Computed values

formula & symmetry & case & method & remark & result \\
\hline
bare Rh(111) slab & - & Cl atom (bonded to 3 Rh of the surface; one of 2 alike) of reacted SOCl2 (split into OS (on Rh) and 2 × Cl (on Rh)), adsorption density 1.01 nm⁻² & PBEsol ΔSCF on r2SCAN+rVV10 geometries & other products may be lower & Cl 2p3/2 binding energy (referenced to the Fermi level, calibrated to one measured line) 198.70 eV \\
amorphous In-Ga-Zn oxide (In:Ga:Zn = 2:1:1) & - & O atom (bonded to 2 In and 1 Zn; 3.39 Å from the defect) at an O vacancy (charge 0; the missing O was bonded to 4 In; nearest metals In at 1.7 Å, In at 1.9 Å, In at 2.4 Å, In at 2.7 Å and In at 3.6 Å) & r²SCAN & not checked against measurements; a learned potential made the glass; with the core hole its sign may differ & initial-state O 1s core-level binding energy shift relative to the O average in the defect-free film -0.04 eV; change in the atom's initial-state O 1s binding energy on introducing the defect -0.07 eV \\
OH-terminated amorphous Al2O3 (7.2 OH nm⁻²) & - & reaction nPrCOOH → C4H7O2* + H* (nPrCOOH = butanoic acid), simulation cell cross-section 1.11 nm² & ωB97M-V//r2SCAN+rVV10 & r2SCAN+rVV10 missed its lab check on barriers; one patch of a glass that a learned potential made; the slab has a lower form & reaction barrier from the adsorbed state 0.06 eV; transition-state energy referenced to the reactants at infinite separation -1.43 eV \\
monoclinic indium gallium zinc oxide & P2/m & substitutional vanadium impurity at the Ga site, Ga and Zn ordered in rows, charge +2, atom: Ga with 5 O at 1.87 to 2.09 Å, 3.3 Å from the defect & r²SCAN & - & ground-state partial charge on gallium from Bader analysis 1.93 e; Ga Bader charge variation ΔQ with respect to the perfect lattice 0.00 e \\
ferroelectric orthorhombic hafnium dioxide & - & point defect C_{i} & DD-RSH-CAM & a lower state may be missing; a charge may not be stable; this method missed its lab check & (1+/2+) double donor level above the valence band 4.04 eV; (1+/2+) double donor level below the conduction band 3.06 eV; (0/1+) donor level above the valence band 4.13 eV; (0/1+) donor level below the conduction band 2.98 eV; (1-/0) acceptor level above the valence band 4.44 eV; (1-/0) acceptor level below the conduction band 2.66 eV \\
reaction of SiHCl3 with (CH3)2NNH2 to form SiCl3NHN(CH3)2 and H2 in the gas phase & - & - & transition-state theory with Eckart tunneling on PBE0-D3(BJ)//ωB97X-D3(BJ) & the same calculation in ωB97M-V missed its lab check on rates & log10 k at 100 °C (high-pressure limit, k in cm³ molecule⁻¹ s⁻¹) -33.5; log10 k at 200 °C (high-pressure limit, k in cm³ molecule⁻¹ s⁻¹) -29.9; log10 k at 300 °C (high-pressure limit, k in cm³ molecule⁻¹ s⁻¹) -27.4; log10 k at 400 °C (high-pressure limit, k in cm³ molecule⁻¹ s⁻¹) -25.6 \\
wurtzite BeO & P63mc & interstitial H next to interstitial H, in its lowest form at each charge & DD-r2SCAN & the pair may not be bound; not checked against measurements & ΔV_rel (q = +2, EF = EV) 8.6 Å³; relaxation volume of the defect with charge +2, electron chemical potential at the CBM 24.8 Å³; strain derivative of the defect formation energy, dE_f/dε, for biaxial tension in the (001) plane, q = +2, EF at the VBM -59 meV/%; lowest slope of formation energy vs. tensile strain among defect orientations, uniaxial stress along [100], charge +2, Fermi level at the valence band maximum -35 meV/%; max. dE_f/dε over orientations (uniaxial stress ∥ [100], tensile ε > 0, q = +2, EF = E_VBM) -16 meV/% \\
cubic YAl2 & Fd-3m & point defect V_{Al} & PBEsol + dilute-defect thermodynamics & the same calculation in r2SCAN missed its lab check on diffusion in compounds & Arrhenius formation energy at 300 °C at exact stoichiometry 1.65 eV; Arrhenius formation energy at 300 °C in Al-rich material (0.2 at.% excess Al) 2.22 eV; Arrhenius formation energy at 300 °C in Y-rich material (0.2 at.% excess Y) 1.08 eV \\
Mg substituting for Ti at the 180° domain wall on (100) in tetragonal PbTiO3 & - & biaxially clamped to SrTiO3 along a and b, defect charge state -2, located at (0.5, 0.5, 0.5) of the paraelectric parent cell, periodic wall area 65 Å² per defect, wall moved without bending & r2SCAN+rVV10 & not checked against measurements & barrier to domain-wall motion in the defect-free reference, same wall area 0.317 eV \\
Cu adatom on free-standing 1L 1H-WSe2 with one V_W point defect & - & - & rev-vdW-DF2 on r2SCAN+rVV10 geometries & the same calculation in r2SCAN+rVV10 missed its lab check & adsorption energy at the most stable site, relative to the isolated atom (positive = bound) 4.28 eV; energy of the transition state for crossing the sheet, with the free atom as zero -4.10 eV; most favourable site energy, adatom on the perfect sheet taken as zero -3.29 eV; relative energy of the pass-through transition state (zero: adatom on pristine sheet) -3.11 eV \\
the reaction CH3C(O)CHCCH2* → CH3C(O)CHCCH* + H* on Mo(321) & - & - & r2SCAN+rVV10//rev-vdW-DF2 & not checked against measurements & reaction energy with each species adsorbed separately -0.99 eV \\
supported Mo6 cluster on low-cristobalite SiO2(101) covered with OSiMe3 at 2.4 groups/nm² and OH at 2.4 groups/nm² & - & lowest-energy isomer identified, without surface reaction & r2SCAN+rVV10 & this method missed its lab check; may include a change of the surface itself; an atom lies within the surface; rests on an intact structure that is metastable against reacting with the surface & energy per atom above the bulk-metal reference 3.04 eV; Eb/n relative to isolated gas-phase atoms (positive = bound) 2.95 eV; fragmentation energy into adsorbed clusters of 4 and 2 atoms 4.51 eV; fragmentation energy into adsorbed clusters of 3 and 3 atoms 6.24 eV \\
gas-phase dissociative electron attachment e⁻ + PMe → P + CH3⁻ & - & - & r2SCAN-D4//ωB97X-D3(BJ) & not checked against measurements & thermochemical threshold Eth(0 K) 2.81 eV \\
the gas-phase reaction RhF6 → RhF5 + F & - & - & ωB97M(2)//PBE0-D3(BJ) & not checked against measurements & reaction enthalpy ΔrH at T = 298 K 195.1 kJ mol⁻¹ \\
CHNH(ads) → CNH(ads) + H(ads) on CoAl(110) with mixed Al/Co termination & - & - & RPBE//rev-vdW-DF2 & not checked against measurements & reaction energy with each species adsorbed separately -0.05 eV \\
2×1-reconstructed Si(001) with rebonded SB steps, otherwise H-terminated & - & reaction SnCl4(g) → SnCl3* + Cl* (dissociative adsorption) at two neighbouring rebonded atoms at a step's foot (bare Si and bare Si), periodic surface cell, 4.73 nm² & RPBE//r2SCAN+rVV10 & not checked against measurements & E(product) − E(separated reactants) -2.56 eV \\